Zn4S2SeTe [P3m1], -2% uniaxial strain along [0001]
functional: GLLB-SC
hole eff. mass (directional harmonic avg.): 0.327 m_e

TlGaF6 [R-3], +1.5% biaxial strain in the (0001) plane
functional: r²SCAN
remark: doubtful
hole eff. mass (directional harmonic avg.): 2.842 m_e

cubic Mg$_{2}$RuH$_{6}$ [Fm$\bar{3}$m], pressure: 12 GPa
functional: r²SCAN
remark: doubtful
hole eff. mass (directional harmonic avg.): 8.175 m_e

SrPbMo2O8 [I-4]
functional: revTPSS
hole eff. mass (directional harmonic avg.): 2.113 m_e

orthorhombic BaCu$_{2}$TiS$_{4}$ [I222], pressure: 4.5 GPa
functional: N12
hole eff. mass (directional harmonic avg.): 0.330 m_e

monoclinic C$_{2}$H$_{8}$N$_{2}$ [P2$_{1}$/c]
functional: HSE06+D3
remark: doubtful
hole eff. mass (directional harmonic avg.): 1.478 m_e

triclinic C$_{22}$H$_{24}$S$_{2}$ [P$\bar{1}$], pressure: 1.5 GPa
functional: optB88-vdW
remark: doubtful
hole eff. mass (directional harmonic avg.): 2.608 m_e

C4H9NO2Se [P-1], at 6 GPa
functional: rVV10
remark: doubtful: the cell isn't fully relaxed
hole eff. mass (directional harmonic avg.): 2.776 m_e

orthorhombic zirconium orthogermanate [Cmmm]
functional: SCAN
hole eff. mass (directional harmonic avg.): 1.711 m_e

Zn3InAlS6 [R3]
functional: r²SCAN
hole eff. mass (directional harmonic avg.): 0.725 m_e

monoclinic Cu$_{2}$MoO$_{4}$ [C2/c]
functional: r²SCAN
hole eff. mass (directional harmonic avg.): 1.812 m_e

rhombohedral TiBi$_{2}$RuO$_{6}$ [R3]
functional: r²SCAN
hole eff. mass (directional harmonic avg.): 1.865 m_e